DFT results

| Crystal | Space group | Method | Formation energy [eV/atom] |
|---|---|---|---|
| CrAgO4 | Cmcm | r2SCAN+U | -1.14 |